Computed values

crystal  theory  remark  log10 of an upper bound on the reaction probability per collision (400 °C, singlet path, high-pressure limit)
gas-phase oxidative addition CoCp(CO) + HBr → CoHCpBr(CO)  collision-limit rate theory on ωB97M-V//ωB97X-D3(BJ)  this method missed its lab check on rates; no saddle was found, and the real rate may be far lower; a species has a lower, rearranged form; needs a change of spin, so may be far slower; another path, which needs no crossing of spins, may set the rate; may be far slower at low pressure  -0.1